a learned potential, harmonic, on a structure that the potential relaxed and DFT didn't gives K2TlCl3 (C2/m) a MLIP-predicted lowest ω_opt(Γ) (< 0 if imaginary) of 28 cm^-1, a highest zone-centre mode wavenumber from an ML force field neglecting LO/TO splitting of 189 cm^-1, a lowest cell-doubling zone-boundary phonon frequency (MLIP, imaginary modes shown as negative) of 15 cm^-1, an imaginary soft-mode frequency from an ML potential (most negative value, 0 if none) of 0 cm^-1, a MLIP maximum phonon frequency of 205 cm^-1 and a ⟨ωph⟩ (ML potential) of 105 cm^-1.
a learned potential, harmonic, on a structure that the potential relaxed and DFT didn't predicts that HfTa2SnH2 (P4_2/mmc) (element: H) has a MLIP-predicted lowest ω_opt(Γ) (< 0 if imaginary) of 70 cm^-1, a highest zone-centre mode wavenumber from an ML force field neglecting LO/TO splitting of 1616 cm^-1, a lowest cell-doubling zone-boundary phonon frequency (MLIP, imaginary modes shown as negative) of 50 cm^-1, an imaginary soft-mode frequency from an ML potential (most negative value, 0 if none) of 0 cm^-1, a MLIP maximum phonon frequency of 1616 cm^-1 and a ⟨ωph⟩ (ML potential) of 527 cm^-1.
a learned potential, harmonic, on a structure that the potential relaxed and DFT didn't gives BiTeO3F (P2_1) a MLIP-predicted lowest ω_opt(Γ) (< 0 if imaginary) of 62 cm^-1, a highest zone-centre mode wavenumber from an ML force field neglecting LO/TO splitting of 778 cm^-1, a lowest cell-doubling zone-boundary phonon frequency (MLIP, imaginary modes shown as negative) of 27 cm^-1, a MLIP maximum phonon frequency of 831 cm^-1, a ⟨ωph⟩ (ML potential) of 293 cm^-1 and an ω_upper/ω_lower of the lowest phonon gap (MLIP, 1 if none) of 1.04.
a learned potential, harmonic, on a structure that the potential relaxed and DFT didn't gives CsRb2Au3 (Cmcm) (element: Cs) a MLIP-predicted lowest ω_opt(Γ) (< 0 if imaginary) of 20 cm^-1, a highest zone-centre mode wavenumber from an ML force field neglecting LO/TO splitting of 92 cm^-1, a lowest cell-doubling zone-boundary phonon frequency (MLIP, imaginary modes shown as negative) of 16 cm^-1, an imaginary soft-mode frequency from an ML potential (most negative value, 0 if none) of 0 cm^-1, a MLIP maximum phonon frequency of 94 cm^-1 and a ⟨ωph⟩ (ML potential) of 53 cm^-1.